Simulation summary

Q: What does r2SCAN+rVV10 give for NpH2Br [R-3m, no. 166]?
A: The electron effective mass is 8.90 m_e.

Task: estimate the DFT-r2SCAN result for Na3Rh(NO2)6 [R-3m].
Answer: electron effective mass 8.70 m_e

Task: estimate the DFT-r2SCAN result for K5Li2PrF10 [Pnma, no. 62].
Answer: electron effective mass 0.59 m_e

Task: estimate the r2SCAN+rVV10 result for C15H20N2O [Cc, no. 9].
Answer: electron effective mass 5.40 m_e

Task: estimate the DFT-r2SCAN result for Sr10Mg5WMo4O30 [P-1].
Answer: electron effective mass 2.20 m_e

Q: What does r2SCAN+U+rVV10 give for RbNaFeCl4 [P2_1, no. 4]?
A: The electron effective mass is 31.00 m_e.

Task: estimate the r2SCAN+rVV10 result for RbErP2Se7 [C2].
Answer: electron effective mass 0.55 m_e

Q: What does DFT-r2SCAN give for MgNb2S4 [Pnnm]?
A: The electron effective mass is 0.67 m_e.

Q: What does DFT-r2SCAN give for K2CdSi [Cmcm, no. 63]?
A: The electron effective mass is 0.57 m_e.

Q: What does DFT-r2SCAN give for Cu2S [Pn-3m, no. 224]?
A: The electron effective mass is 0.27 m_e.

Task: estimate the r2SCAN+rVV10 result for InIBr2 [P-1, no. 2].
Answer: electron effective mass 0.94 m_e

Task: estimate the r2SCAN+rVV10 result for Tl2PrPmS4 [P2/m].
Answer: electron effective mass 0.94 m_e

Q: What does r2SCAN+rVV10 give for Cs4Pb3Cl10 [I4/mmm]?
A: The electron effective mass is 0.40 m_e.

Task: estimate the r2SCAN+U+rVV10 result for SrCa2MnCl8 [P2/m].
Answer: electron effective mass 3.80 m_e

Task: estimate the r2SCAN+rVV10 result for CrSiTe3 [R-3, no. 148].
Answer: electron effective mass 0.46 m_e

Q: What does DFT-r2SCAN give for RbKCrO4 [P2_1/m, no. 11]?
A: The electron effective mass is 9.90 m_e.

Task: estimate the DFT-r2SCAN result for Na2ZnTiO4 [I-4, no. 82].
Answer: electron effective mass 0.67 m_e

Q: What does DFT-r2SCAN give for Na2Np2O7 [P2_1/c, no. 14]?
A: The electron effective mass is 1.80 m_e.

Task: estimate the DFT-r2SCAN result for Ba2Cu3O6 [P2/m].
Answer: electron effective mass 2.10 m_e

In experiments on Si (phase not stated), the electron mass is 0.19 m_e (lowest value of the anisotropic mass).
Task: estimate the DFT-r2SCAN result for Si clathrate IV.
Answer: electron effective mass 0.49 m_e

Task: estimate the DFT-r2SCAN result for Cu2HgSiSe2S2 [Fmm2, no. 42].
Answer: electron effective mass 0.17 m_e

Task: estimate the r2SCAN+rVV10 result for C10H10N4PtS4 [P-1].
Answer: electron effective mass 6.50 m_e

Q: What does DFT-r2SCAN give for CaSnB12 [Fm-3m, no. 225]?
A: The electron effective mass is 0.31 m_e.

Task: estimate the r2SCAN+rVV10 result for Tl3La3ZrS8 [R-3m, no. 166].
Answer: electron effective mass 0.90 m_e